First-principles data

At the r2SCAN level, ZrRh$_{2}$Pt (P4/mmm, #123) shows a main component V$_{zz}$ of the EFG tensor at Zr of 0.87 ×10²¹ V/m², a η$_{Q}$(Zr) of 0.00, a Zr NQCC (absolute value) of 3.69 MHz, a highest NQR transition frequency for Zr of 1.11 MHz, a main component V$_{zz}$ of the EFG tensor at Rh of -3.94 ×10²¹ V/m² and a η$_{Q}$(Rh) of 0.02.

According to r2SCAN, ZrCr$_{2}$Al$_{4}$ (I4/mmm, #139) has a main component V$_{zz}$ of the EFG tensor at Zr of 1.71 ×10²¹ V/m², a η$_{Q}$(Zr) of 0.00, a Zr NQCC (absolute value) of 7.29 MHz, a highest NQR transition frequency for Zr of 2.19 MHz, a main component V$_{zz}$ of the EFG tensor at Cr of -3.01 ×10²¹ V/m² and a η$_{Q}$(Cr) of 0.00.

At the r2SCAN+rVV10 level, BiCdSe$_{2}$I (C2/m, #12) shows a main component V$_{zz}$ of the EFG tensor at Bi of -31.9 ×10²¹ V/m², a η$_{Q}$(Bi) of 0.08, a Bi NQCC (absolute value) of 326 MHz, a highest NQR transition frequency for Bi of 54.2 MHz, a main component V$_{zz}$ of the EFG tensor at I of -23.4 ×10²¹ V/m² and a η$_{Q}$(I) of 0.00.

According to r2SCAN, FePt$_{4}$Au (P4/mmm, #123) has a main component V$_{zz}$ of the EFG tensor at Fe of 1.12 ×10²¹ V/m² and a η$_{Q}$(Fe) of 0.00.

At the r2SCAN level, V2RuB2 (P4/mbm) shows a main component V$_{zz}$ of the EFG tensor at V of 1.62 ×10²¹ V/m², a η$_{Q}$(V) of 0.21, a V NQCC (absolute value) of 2.03 MHz, a highest NQR transition frequency for V of 0.434 MHz, a main component V$_{zz}$ of the EFG tensor at Ru of 10.6 ×10²¹ V/m² and a η$_{Q}$(Ru) of 0.00.

According to r2SCAN+rVV10, Cu(NH3)2Br (C2/c) has a main component V$_{zz}$ of the EFG tensor at Cu of -12.7 ×10²¹ V/m², a η$_{Q}$(Cu) of 0.23, a Cu NQCC (absolute value) of 67.5 MHz, a highest NQR transition frequency for Cu of 34.0 MHz, a main component V$_{zz}$ of the EFG tensor at N of -4.34 ×10²¹ V/m² and a η$_{Q}$(N) of 0.11.

According to r2SCAN+U, Rb$_{2}$UTaO$_{6}$ (Fm$\bar{3}$m, #225) has a main component V$_{zz}$ of the EFG tensor at Rb of 0.00 ×10²¹ V/m², a main component V$_{zz}$ of the EFG tensor at U of 0.00 ×10²¹ V/m², a main component V$_{zz}$ of the EFG tensor at Ta of 0.00 ×10²¹ V/m², a main component V$_{zz}$ of the EFG tensor at O of 2.29 ×10²¹ V/m², a η$_{Q}$(O) of 0.00 and an O NQCC (absolute value) of 1.42 MHz.

According to r2SCAN+rVV10, Rb$_{4}$YAc$_{3}$S$_{8}$ (R$\bar{3}$m, #166) has a main component V$_{zz}$ of the EFG tensor at Y of 1.89 ×10²¹ V/m², a η$_{Q}$(Y) of 0.00, a main component V$_{zz}$ of the EFG tensor at Ac of 17.7 ×10²¹ V/m² and a η$_{Q}$(Ac) of 0.36.

According to r2SCAN, Ti$_{3}$NiAl$_{2}$O (Fd$\bar{3}$m, #227) has a main component V$_{zz}$ of the EFG tensor at Ti of -1.79 ×10²¹ V/m², a η$_{Q}$(Ti) of 0.73, a Ti NQCC (absolute value) of 10.7 MHz, a highest NQR transition frequency for Ti of 2.16 MHz, a main component V$_{zz}$ of the EFG tensor at Ni of -2.54 ×10²¹ V/m² and a η$_{Q}$(Ni) of 0.00.

According to r2SCAN+rVV10, La$_{3}$SnTe$_{2}$ (Immm, #71) has a main component V$_{zz}$ of the EFG tensor at Sn of 3.66 ×10²¹ V/m², a η$_{Q}$(Sn) of 0.69, a main component V$_{zz}$ of the EFG tensor at Te of -2.11 ×10²¹ V/m² and a η$_{Q}$(Te) of 0.75.

According to r2SCAN, Na2AgPtO4 (P2/m) has a main component V$_{zz}$ of the EFG tensor at Ag of 9.26 ×10²¹ V/m² and a η$_{Q}$(Ag) of 0.10.

According to r2SCAN+rVV10, Tl$_{3}$Ac$_{2}$ScSe$_{6}$ (C2/m, #12) has a main component V$_{zz}$ of the EFG tensor at Sc of 1.03 ×10²¹ V/m², a η$_{Q}$(Sc) of 0.22, a Sc NQCC (absolute value) of 5.50 MHz, a highest NQR transition frequency for Sc of 1.17 MHz, a main component V$_{zz}$ of the EFG tensor at Ac of 11.9 ×10²¹ V/m² and a η$_{Q}$(Ac) of 0.29.